Simulation summary

According to r2SCAN, orthorhombic K₂Be₃SiAs₄ in C222 has an electron DOS effective mass of 1.0 m_e, an electron effective density of states (Nc) at 300 K of 2.7e+19 cm⁻³, a gap to the next-higher conduction band of 0.12 eV, a m_h* of 0.40 m_e, a valence-band density-of-states effective mass of 3.1 m_e and an effective density of states at the valence band edge at 300 K of 1.4e+20 cm⁻³.

According to r2SCAN, triclinic CuCm₂(SO₄)₂(TeO₃)₂ in P1̄ has an electron DOS effective mass of 18 m_e, an electron effective density of states (Nc) at 300 K of 1.9e+21 cm⁻³, a separation between the lowest conduction band and the next one of the same spin of 2.06 eV, a valence-band density-of-states effective mass of 20 m_e, an effective density of states at the valence band edge at 300 K of 2.2e+21 cm⁻³ and a separation of the two highest valence bands in the VBM spin channel of 0.24 eV.

At the r²SCAN+rVV10 level, rhombohedral K₃CeY₃Se₈ in R3̄m shows an electron DOS effective mass of 30 m_e, an electron effective density of states (Nc) at 300 K of 4.1e+21 cm⁻³, a gap to the next-higher conduction band of 0.17 eV, a m_h* of 1.1 m_e, a valence-band density-of-states effective mass of 2.4 m_e and an effective density of states at the valence band edge at 300 K of 9.4e+19 cm⁻³.

According to r2SCAN, Ca3Sc2(SeO3)6 in R-3c has an electron DOS effective mass of 3.0 m_e, an electron effective density of states (Nc) at 300 K of 1.3e+20 cm⁻³, a gap to the next-higher conduction band of 0.00 eV, a m_h* of 21 m_e, a valence-band density-of-states effective mass of 13 m_e and an effective density of states at the valence band edge at 300 K of 1.1e+21 cm⁻³.

According to r²SCAN+rVV10, In2Se3 in Cc has an electron DOS effective mass of 0.15 m_e, an electron effective density of states (Nc) at 300 K of 1.4e+18 cm⁻³, a gap to the next-higher conduction band of 0.87 eV, a m_h* of 0.72 m_e, a valence-band density-of-states effective mass of 1.3 m_e and an effective density of states at the valence band edge at 300 K of 3.6e+19 cm⁻³.

At the r²SCAN+U level, NiTi(PO4)2 in R3 shows an electron DOS effective mass of 11 m_e, an electron effective density of states (Nc) at 300 K of 9.1e+20 cm⁻³, a separation between the lowest conduction band and the next one of the same spin of 0.00 eV, a valence-band density-of-states effective mass of 22 m_e, an effective density of states at the valence band edge at 300 K of 2.6e+21 cm⁻³ and a separation of the two highest valence bands in the VBM spin channel of 0.00 eV.

According to r²SCAN+rVV10, orthorhombic BaZn₂As₂ in Fddd has an electron DOS effective mass of 0.38 m_e, an electron effective density of states (Nc) at 300 K of 6e+18 cm⁻³, a gap to the next-higher conduction band of 0.86 eV, a m_h* of 0.47 m_e, a valence-band density-of-states effective mass of 0.72 m_e and an effective density of states at the valence band edge at 300 K of 1.5e+19 cm⁻³.

At the r²SCAN+rVV10 level, monoclinic Rb₃LaBi₂S₆ in C2/m shows an electron DOS effective mass of 1.2 m_e, an electron effective density of states (Nc) at 300 K of 3.2e+19 cm⁻³, a gap to the next-higher conduction band of 0.79 eV, a m_h* of 1.9 m_e, a valence-band density-of-states effective mass of 4.1 m_e and an effective density of states at the valence band edge at 300 K of 2.1e+20 cm⁻³.

According to r²SCAN+U, monoclinic CoAlF₅ in C2/m has an electron DOS effective mass of 40 m_e, an electron effective density of states (Nc) at 300 K of 6.4e+21 cm⁻³, a separation between the lowest conduction band and the next one of the same spin of 0.82 eV, a valence-band density-of-states effective mass of 29 m_e, an effective density of states at the valence band edge at 300 K of 4e+21 cm⁻³ and a separation of the two highest valence bands in the VBM spin channel of 0.18 eV.

According to r²SCAN+U+rVV10, tetragonal Mn₂Ti₂O₅Br₂ in I4/mmm has an electron DOS effective mass of 2.1 m_e, an electron effective density of states (Nc) at 300 K of 7.8e+19 cm⁻³, a separation between the lowest conduction band and the next one of the same spin of 0.02 eV, a m_h* of 2.6 m_e, a valence-band density-of-states effective mass of 6.8 m_e and an effective density of states at the valence band edge at 300 K of 4.5e+20 cm⁻³.

At the r2SCAN level, monoclinic CoSi₃P₃ in P2₁ shows an electron DOS effective mass of 2.7 m_e, an electron effective density of states (Nc) at 300 K of 1.1e+20 cm⁻³, a gap to the next-higher conduction band of 0.00 eV, a m_h* of 1.4 m_e, a valence-band density-of-states effective mass of 3.5 m_e and an effective density of states at the valence band edge at 300 K of 1.6e+20 cm⁻³.

At the r²SCAN+U+rVV10 level, monoclinic RbBiCrCl₆ in C2 shows an electron DOS effective mass of 2.8 m_e, an electron effective density of states (Nc) at 300 K of 1.2e+20 cm⁻³, a separation between the lowest conduction band and the next one of the same spin of 0.94 eV, an E_CBM(opposite spin) − E_CBM of 0.95 eV, a m_h* of 13 m_e and a valence-band density-of-states effective mass of 7.3 m_e.

According to r²SCAN+rVV10, Na3UTe4 in P2/c has an electron DOS effective mass of 13 m_e, an electron effective density of states (Nc) at 300 K of 1.1e+21 cm⁻³, a separation between the lowest conduction band and the next one of the same spin of 0.00 eV, a m_h* of 1.5 m_e, a valence-band density-of-states effective mass of 3.8 m_e and an effective density of states at the valence band edge at 300 K of 1.9e+20 cm⁻³.

According to r²SCAN+U+rVV10, monoclinic Fe₂InBr₈ in Cm has an electron DOS effective mass of 11 m_e, an electron effective density of states (Nc) at 300 K of 9e+20 cm⁻³, a separation between the lowest conduction band and the next one of the same spin of 0.01 eV, a m_h* of 12 m_e, a valence-band density-of-states effective mass of 7.4 m_e and an effective density of states at the valence band edge at 300 K of 5.1e+20 cm⁻³.

At the r²SCAN+U level, monoclinic Mg₂CrSbO₆ in P2₁/m shows an electron DOS effective mass of 0.51 m_e, an electron effective density of states (Nc) at 300 K of 9e+18 cm⁻³, a separation between the lowest conduction band and the next one of the same spin of 0.48 eV, an E_CBM(opposite spin) − E_CBM of 0.04 eV, a m_h* of 3.7 m_e and a valence-band density-of-states effective mass of 3.3 m_e.

According to r2SCAN, monoclinic YbReN₃ in C2/c has an electron DOS effective mass of 3.1 m_e, an electron effective density of states (Nc) at 300 K of 1.4e+20 cm⁻³, a gap to the next-higher conduction band of 0.00 eV, a m_h* of 14 m_e, a valence-band density-of-states effective mass of 7.7 m_e and an effective density of states at the valence band edge at 300 K of 5.3e+20 cm⁻³.

At the r2SCAN level, tetragonal Ag₂SnF₆ in P4₂/mnm shows an electron DOS effective mass of 0.51 m_e, an electron effective density of states (Nc) at 300 K of 9.1e+18 cm⁻³, a gap to the next-higher conduction band of 1.38 eV, a m_h* of 6.0 m_e, a valence-band density-of-states effective mass of 17 m_e and an effective density of states at the valence band edge at 300 K of 1.8e+21 cm⁻³.

At the r2SCAN level, monoclinic Sr₃Ga₂S₆ in C2/c shows an electron DOS effective mass of 1.0 m_e, an electron effective density of states (Nc) at 300 K of 2.6e+19 cm⁻³, a gap to the next-higher conduction band of 0.19 eV, a m_h* of 1.5 m_e, a valence-band density-of-states effective mass of 1.6 m_e and an effective density of states at the valence band edge at 300 K of 4.8e+19 cm⁻³.

At the r2SCAN level, trigonal RbKPtC₂ in P3m1 shows an electron DOS effective mass of 0.95 m_e, an electron effective density of states (Nc) at 300 K of 2.3e+19 cm⁻³, a gap to the next-higher conduction band of 0.97 eV, a m_h* of 0.48 m_e, a valence-band density-of-states effective mass of 9.7 m_e and an effective density of states at the valence band edge at 300 K of 7.6e+20 cm⁻³.

According to r²SCAN+rVV10, monoclinic CsHgIBr₂ in P2₁/m has an electron DOS effective mass of 0.50 m_e, an electron effective density of states (Nc) at 300 K of 9e+18 cm⁻³, a gap to the next-higher conduction band of 0.41 eV, a m_h* of 1.5 m_e, a valence-band density-of-states effective mass of 3.0 m_e and an effective density of states at the valence band edge at 300 K of 1.3e+20 cm⁻³.

According to r2SCAN, monoclinic copper metagermanate (CuGeO₃) in P2₁/c has an electron DOS effective mass of 12 m_e, an electron effective density of states (Nc) at 300 K of 9.9e+20 cm⁻³, a separation between the lowest conduction band and the next one of the same spin of 0.00 eV, a m_h* of 6.7 m_e, a valence-band density-of-states effective mass of 5.2 m_e and an effective density of states at the valence band edge at 300 K of 3e+20 cm⁻³.

According to r²SCAN+rVV10, monoclinic elemental selenium (Se) in Cc has an electron DOS effective mass of 1.8 m_e, an electron effective density of states (Nc) at 300 K of 5.9e+19 cm⁻³, a gap to the next-higher conduction band of 0.21 eV, a m_h* of 1.3 m_e, a valence-band density-of-states effective mass of 2.5 m_e and an effective density of states at the valence band edge at 300 K of 9.9e+19 cm⁻³. In the lab, Se (trigonal, P3121) shows a hole mass of 1.4 m_e (density-of-states).

At the r²SCAN+rVV10 level, triclinic C₁₂H₁₆Cl₂MnN₂O₃ in P1̄ shows an electron DOS effective mass of 6.7 m_e, an electron effective density of states (Nc) at 300 K of 4.4e+20 cm⁻³, a separation between the lowest conduction band and the next one of the same spin of 0.04 eV, a m_h* of 29 m_e, a valence-band density-of-states effective mass of 13 m_e and an effective density of states at the valence band edge at 300 K of 1.1e+21 cm⁻³.

According to r²SCAN+rVV10, CsNaPuCl6 in P-31c has an electron DOS effective mass of 15 m_e, an electron effective density of states (Nc) at 300 K of 1.4e+21 cm⁻³, a separation between the lowest conduction band and the next one of the same spin of 0.00 eV, an E_CBM(opposite spin) − E_CBM of 1.03 eV, a m_h* of 13 m_e and a valence-band density-of-states effective mass of 6.2 m_e.

At the r²SCAN+rVV10 level, monoclinic Rb₃USn₂S₆ in C2/m shows an electron DOS effective mass of 12 m_e, an electron effective density of states (Nc) at 300 K of 1.1e+21 cm⁻³, a separation between the lowest conduction band and the next one of the same spin of 0.00 eV, a m_h* of 0.98 m_e, a valence-band density-of-states effective mass of 2.4 m_e and an effective density of states at the valence band edge at 300 K of 9.1e+19 cm⁻³.

According to r2SCAN, orthorhombic Ca₂GeS₄ in Ama2 has an electron DOS effective mass of 0.60 m_e, an electron effective density of states (Nc) at 300 K of 1.2e+19 cm⁻³, a gap to the next-higher conduction band of 0.53 eV, a m_h* of 1.4 m_e, a valence-band density-of-states effective mass of 1.8 m_e and an effective density of states at the valence band edge at 300 K of 5.9e+19 cm⁻³.

According to r2SCAN, monoclinic RuOF₂ in P2₁/c has an electron DOS effective mass of 6.2 m_e, an electron effective density of states (Nc) at 300 K of 3.9e+20 cm⁻³, a separation between the lowest conduction band and the next one of the same spin of 0.03 eV, a m_h* of 6.3 m_e, a valence-band density-of-states effective mass of 8.3 m_e and an effective density of states at the valence band edge at 300 K of 6e+20 cm⁻³.

According to r²SCAN+rVV10, wurtzite lithium iodide has an electron DOS effective mass of 0.35 m_e, an electron effective density of states (Nc) at 300 K of 5.2e+18 cm⁻³, a gap to the next-higher conduction band of 1.07 eV, a m_h* of 1.9 m_e, a valence-band density-of-states effective mass of 3.0 m_e and an effective density of states at the valence band edge at 300 K of 1.3e+20 cm⁻³.

According to r2SCAN, monoclinic Mg₄MnSe₅ in C2/m has an electron DOS effective mass of 0.58 m_e, an electron effective density of states (Nc) at 300 K of 1.1e+19 cm⁻³, a separation between the lowest conduction band and the next one of the same spin of 0.42 eV, a m_h* of 0.90 m_e, a valence-band density-of-states effective mass of 2.0 m_e and an effective density of states at the valence band edge at 300 K of 6.9e+19 cm⁻³.

According to r²SCAN+rVV10, triclinic C₆H₇N₃OS in P1̄ has an electron DOS effective mass of 10 m_e, an electron effective density of states (Nc) at 300 K of 7.9e+20 cm⁻³, a gap to the next-higher conduction band of 0.00 eV, a m_h* of 2.6 m_e, a valence-band density-of-states effective mass of 4.9 m_e and an effective density of states at the valence band edge at 300 K of 2.8e+20 cm⁻³.

According to r2SCAN, monoclinic K₃NaHf₂O₆ in C2/m has an electron DOS effective mass of 2.0 m_e, an electron effective density of states (Nc) at 300 K of 7.1e+19 cm⁻³, a gap to the next-higher conduction band of 0.50 eV, a m_h* of 3.8 m_e, a valence-band density-of-states effective mass of 11 m_e and an effective density of states at the valence band edge at 300 K of 9.2e+20 cm⁻³.

At the r²SCAN+rVV10 level, Tl3TbY2Te6 in C2/m shows an electron DOS effective mass of 2.9 m_e, an electron effective density of states (Nc) at 300 K of 1.3e+20 cm⁻³, a gap to the next-higher conduction band of 0.21 eV, a m_h* of 0.22 m_e, a valence-band density-of-states effective mass of 0.22 m_e and an effective density of states at the valence band edge at 300 K of 2.5e+18 cm⁻³.